DFT results

* an O vacancy near the interface of SiO2 on GaN(1-100), 2.2 Å into the amorphous SiO2 from interface 2, at a site bonded to 2 Si: TASK (remark: one site in one model; the same calculation in HSE06 missed its lab check) +2/0 CTL relative to the GaN VBM 0.63 eV
* near-interface N vacancy in Al₂O₃/GaN(0001), 1.5 Å into GaN from interface 1, Ga-polarity (0001) face of GaN touching Al₂O₃, 4 bonds to Ga: HISS (remark: one site in one model; a metastable level in HSE06; the defect moves or rebonds away from this site; includes a wider rearrangement of the stack; the same calculation in HSE06 missed its lab check) +2/+1 CTL relative to the GaN VBM 1.23 eV